When GeSi2N4 [P21/m] (-1.6% biaxial strain in the (001) plane) is calculated with GFN1-xTB (tight binding), the mean atomic volume is 11.6 Å³ per atom.